Formula; Space group; Method; Result
MgGaF5; C2221; r2SCAN shifted to the HSE06 gap; "refractive index at long wavelengths 1.43; electronic permittivity 2.05; refractive index at 589 nm 1.44; birefringence at long wavelengths 0.007; birefringence at 589 nm 0.007; Abbe number 110"
BaInBi3; Pmn2_1, no. 31; r2SCAN+rVV10; "mean Bader charge (Ba) 1.28 e; mean Bader charge (In) 0.09 e; mean Bader charge (Bi) -0.45 e"
Sc3Pt2Au; P4/mmm, no. 123; DFT (r2SCAN); "interband ε2 (3 eV) 3.6; interband ε2 (5 eV) 16"
Sc6Ir5In; Immm, no. 71; DFT (r2SCAN); formation energy -0.98 eV/atom